DFT results

At the HSE level, Ga-site Ru in ordered Ga0.875Al0.125As (space group F-43m, cubic) (ordered-alloy cell, site 4a, As coordination number 4, mean interatomic distance to these As atoms 2.46 Å) shows a ZPL of the conduction-band-to-defect transition (initial charge state +1) of 0.80 eV.
According to HSE, Cd on Al's site in MgAl2O4 spinel (space group Fd-3m) (remark: a lower state may be missing; not checked against measurements) has a ZPL of the conduction-band-to-defect transition (initial charge state 0) of 5.60 eV, a lattice relaxation energy for electron capture by the 0 charge state of 0.93 eV, a ⟨ħω⟩ (e⁻ capture, initial q = 0) of 78 meV, a lower bound on the HR factor for electron capture at charge 0 of 11.9, a classical barrier for nonradiative electron capture in the 0 charge state of 5.87 eV and a vertical emission energy for radiative electron capture by the 0 state of 4.67 eV.
According to r2SCAN+rVV10 with HSE06 band edges, Se-site Si in ordered Mg0.5Zn0.5Se (space group P-4m2, tetragonal) (atomically ordered alloy) has a zero-phonon line for hole capture in charge state -1 of 1.78 eV, a Franck–Condon relaxation energy on hole trapping by the -1 charge state of 0.49 eV, a mean phonon energy E_ph for capture of a hole by the -1 charge state of 26 meV, a lower bound on the Huang–Rhys factor S for hole capture in charge state -1 of 18.6, a classical hole capture barrier (q = -1) of 0.84 eV and a free-to-bound emission linewidth at 300 K (hole capture in charge state -1) of 0.39 eV.
According to r2SCAN+rVV10 with HSE06 band edges + a polaron self-interaction correction, Zr on Al's site in Al4Sb3As (space group P-43m) (an ordered alloy) (remark: this method missed its lab check on levels) has a zero-phonon line for hole capture in charge state 0 of 0.97 eV, a Franck–Condon relaxation energy on hole trapping by the 0 charge state of 0.08 eV and a free-to-bound emission linewidth at 300 K (hole capture in charge state 0) of 0.15 eV.
At the r2SCAN with HSE06 band edges + a polaron self-interaction correction level, La-site Li in rhombohedral lanthanum aluminate (space group R-3c, rhombohedral) shows a ZPL of the conduction-band-to-defect transition (initial charge state -1) of 4.34 eV, a lattice relaxation energy for electron capture by the -1 charge state of 1.02 eV, a ⟨ħω⟩ (e⁻ capture, initial q = -1) of 64 meV, a classical barrier for nonradiative electron capture in the -1 charge state of 2.71 eV and an emission linewidth at 300 K for electron capture by the -1 charge state of 0.65 eV.
According to HSE, an interstitial P atom in ordered Mg0.125Zn0.875Se (space group F-43m, cubic) (atomically ordered alloy) (remark: a lower state may be missing; this method missed its lab check on levels) has a zero-phonon line for hole capture in charge state 0 of 1.41 eV and a Franck–Condon relaxation energy on hole trapping by the 0 charge state of 1.08 eV.
At the r2SCAN with HSE06 band edges + a polaron self-interaction correction level, Al-site Sr in ordered Ga0.125Al0.875N (space group Cm, monoclinic) (ordered-alloy cell, site 2a, N coordination number 4, mean interatomic distance to these N atoms 1.90 Å) (remark: this method missed its lab check on levels) shows a ZPL of the conduction-band-to-defect transition (initial charge state 0) of 3.53 eV, a lattice relaxation energy for electron capture by the 0 charge state of 0.73 eV, a ⟨ħω⟩ (e⁻ capture, initial q = 0) of 69 meV, a lower bound on the HR factor for electron capture at charge 0 of 10.5, a classical barrier for nonradiative electron capture in the 0 charge state of 2.68 eV and an emission linewidth at 300 K for electron capture by the 0 charge state of 0.57 eV.
According to r2SCAN+rVV10 with HSE06 band edges, Cd-site Pb in ordered Mg0.75Cd0.25Te (space group P-43m, cubic) (atomically ordered alloy) has a ZPL of the conduction-band-to-defect transition (initial charge state +1) of 1.92 eV, a lattice relaxation energy for electron capture by the +1 charge state of 0.23 eV, a ⟨ħω⟩ (e⁻ capture, initial q = +1) of 25 meV, a lower bound on the HR factor for electron capture at charge +1 of 9.3, a classical barrier for nonradiative electron capture in the +1 charge state of 3.14 eV and an emission linewidth at 300 K for electron capture by the +1 charge state of 0.27 eV.
According to DD-RSH-CAM, Si-site Ir in silicon carbodiimide nitride (space group Aea2, orthorhombic) has a ZPL of the conduction-band-to-defect transition (initial charge state 0) of 4.10 eV, a lattice relaxation energy for electron capture by the 0 charge state of 0.95 eV, a ⟨ħω⟩ (e⁻ capture, initial q = 0) of 107 meV, a classical barrier for nonradiative electron capture in the 0 charge state of 2.60 eV, a vertical emission energy for radiative electron capture by the 0 state of 3.15 eV and an emission linewidth at 300 K for electron capture by the 0 charge state of 0.76 eV.
According to DD-RSH-CAM, an interstitial Ag atom in α-tellurium dioxide (remark: a lower state may be missing; this method missed its lab check on levels) has a ZPL of the conduction-band-to-defect transition (initial charge state +2) of 4.25 eV, a lattice relaxation energy for electron capture by the +2 charge state of 1.42 eV, a ⟨ħω⟩ (e⁻ capture, initial q = +2) of 53 meV, a classical barrier for nonradiative electron capture in the +2 charge state of 1.41 eV, a vertical emission energy for radiative electron capture by the +2 state of 2.83 eV and an emission linewidth at 300 K for electron capture by the +2 charge state of 0.74 eV.
At the r2SCAN with HSE06 band edges level, an interstitial B atom in ordered In0.5Al0.5P (space group P-4m2, tetragonal) (remark: a lower state may be missing) shows a zero-phonon line for hole capture in charge state 0 of 1.45 eV, a Franck–Condon relaxation energy on hole trapping by the 0 charge state of 0.33 eV, a mean phonon energy E_ph for capture of a hole by the 0 charge state of 39 meV, a lower bound on the Huang–Rhys factor S for hole capture in charge state 0 of 8.3, a classical hole capture barrier (q = 0) of 0.97 eV and a free-to-bound emission linewidth at 300 K (hole capture in charge state 0) of 0.33 eV.
According to DD-RSH-CAM, an interstitial Pd atom in ordered PbZr0.5Ti0.5O3 (space group R3m, rhombohedral) (remark: a lower state may be missing; this method missed its lab check on levels) has a zero-phonon line for hole capture in charge state +1 of 2.34 eV, a Franck–Condon relaxation energy on hole trapping by the +1 charge state of 1.40 eV, an emission peak energy for radiative hole capture in charge state +1 of 0.94 eV and a free-to-bound emission linewidth at 300 K (hole capture in charge state +1) of 0.73 eV.
According to r2SCAN with HSE06 band edges, Si-site Ta in zircon-type hafnium silicate (remark: this method missed its lab check on levels) has a zero-phonon line for hole capture in charge state 0 of 5.20 eV, a Franck–Condon relaxation energy on hole trapping by the 0 charge state of 1.30 eV, a mean phonon energy E_ph for capture of a hole by the 0 charge state of 70 meV, a lower bound on the Huang–Rhys factor S for hole capture in charge state 0 of 18.5, a classical hole capture barrier (q = 0) of 2.93 eV and a free-to-bound emission linewidth at 300 K (hole capture in charge state 0) of 0.76 eV.
According to HSE, P-site Sn in ordered Ga0.75Al0.25P (space group P-43m, cubic) (atomically ordered alloy) (remark: not checked against measurements) has a ZPL of the conduction-band-to-defect transition (initial charge state 0) of 1.55 eV, a lattice relaxation energy for electron capture by the 0 charge state of 0.32 eV, a ⟨ħω⟩ (e⁻ capture, initial q = 0) of 36 meV, a lower bound on the HR factor for electron capture at charge 0 of 8.9, a classical barrier for nonradiative electron capture in the 0 charge state of 1.17 eV and a vertical emission energy for radiative electron capture by the 0 state of 1.23 eV.
At the r2SCAN with HSE06 band edges level, Sr-site W in Aurivillius-phase strontium bismuth tantalate (space group Cmc2_1, orthorhombic) shows a zero-phonon line for hole capture in charge state +3 of 2.63 eV, a Franck–Condon relaxation energy on hole trapping by the +3 charge state of 1.21 eV, a mean phonon energy E_ph for capture of a hole by the +3 charge state of 54 meV, a classical hole capture barrier (q = +3) of 0.42 eV and a free-to-bound emission linewidth at 300 K (hole capture in charge state +3) of 0.68 eV.
According to HSE, Mg-site Na in ordered Mg0.5Zn0.5O (space group Pmc2_1, orthorhombic) (atomically ordered alloy) (remark: not checked against measurements) has a ZPL of the conduction-band-to-defect transition (initial charge state 0) of 3.17 eV, a lattice relaxation energy for electron capture by the 0 charge state of 0.80 eV, a ⟨ħω⟩ (e⁻ capture, initial q = 0) of 54 meV, a lower bound on the HR factor for electron capture at charge 0 of 14.9, a classical barrier for nonradiative electron capture in the 0 charge state of 1.74 eV and a vertical emission energy for radiative electron capture by the 0 state of 2.37 eV.